First-principles data

Ba1 N2 Zr1 (No. 122) was studied in PET-MAD-S 1.6 (machine-learned potential) (remark: without LO-TO splitting), where its highest zone-center phonon frequency equals 773 cm-1. Hg1 S1 Se1 Zn1 (No. 160) (+3% biaxial strain in the (0001) plane) was studied in DFT-LDA, where its energy relative to the unstrained cell equals 12.49 meV/atom and its mean in-plane stress, positive in tension equals 2.824 GPa. Within r²SCAN, Se3 Sr1 Zr1 (No. 62) (-0.5% uniaxial strain along [001]) is found to have a lattice constant a of 9.062 Å, a lattice constant b of 3.992 Å, a lattice constant c of 14.50 Å, a density of 5.264 g/cm³, a mean distance to the nearest neighbour of 2.754 Å and a shortest distance from Sr to its first shell of neighbours of 3.181 Å. Within HSE, Cd2 Mg1 O5 Zn2 (No. 8) is found to have a volume of 13.6 Å³/atom.